Calculated properties

YHgPb2 (P4/mmm) by r2SCAN => shortest Hg–Pb bond length 3.33 Å, shortest Y–Pb bond length 3.33 Å
NiCo₂Hf (#123) by r2SCAN => free-carrier plasma frequency 3.97 eV, v_F,rms 3.71 ×10⁵ m/s, λ × ρ_0 14.2 ×10⁻¹⁶ Ω m², smallest principal plasma frequency 3.92 eV, maximum plasma energy ħω_p 4.05 eV, ρλ product along the best axis 12.6 ×10⁻¹⁶ Ω m²